DFT results

α-quartz SiO2 (0001) surface, 10.9-Å-thick slab by GGA-PBEsol -> mean distance to the nearest neighbour 1.598 Å, distance between the film's outermost nuclei 9.996 Å, shortest distance between two atoms 1.520 Å
LiInTe2 (11-20) surface (P3m1), 6.8-Å-thick slab by GGA-PBEsol -> mean distance to the nearest neighbour 2.697 Å, distance between the film's outermost nuclei 5.150 Å, shortest distance between two atoms 2.632 Å
MgDy (110) surface (Pm-3m), 5.3-Å-thick slab by GGA-PBEsol -> mean distance to the nearest neighbour 3.227 Å, distance between the film's outermost nuclei 3.268 Å, shortest distance between two atoms 3.227 Å
W2Mo (10-10) surface (P-3m1), 11.6-Å-thick slab by GGA-PBEsol -> mean distance to the nearest neighbour 2.619 Å, distance between the film's outermost nuclei 9.930 Å, shortest distance between two atoms 2.533 Å
SnGeO4 (P-421m), (100) surface, 9.2 Å film by GGA-PBEsol -> mean distance to the nearest neighbour 1.898 Å, distance between the film's outermost nuclei 9.024 Å, shortest distance between two atoms 1.807 Å
BaAl4 (100) surface (I4/mmm), 9.0-Å-thick slab by GGA-PBEsol -> mean distance to the nearest neighbour 2.835 Å, distance between the film's outermost nuclei 7.016 Å, shortest distance between two atoms 2.647 Å
PtNiGeSi (100) surface (Pmn21), 5.3-Å-thick slab by GGA-PBEsol -> mean distance to the nearest neighbour 2.319 Å, distance between the film's outermost nuclei 3.598 Å, shortest distance between two atoms 2.231 Å
CSi3 (11-20) surface (P3m1), 6.7-Å-thick slab by GGA-PBEsol -> mean distance to the nearest neighbour 1.977 Å, distance between the film's outermost nuclei 6.497 Å, shortest distance between two atoms 1.820 Å